Simulation summary

TlAg3Al2F10 (No. 25) was studied in rev-vdW-DF2 (remark: doubtful: the cell and its end members may not have kept one structure), where its alloy formation enthalpy from the I4mm parent compounds Tl2AlF5 and Ag2AlF5 equals 5.717 meV per atom.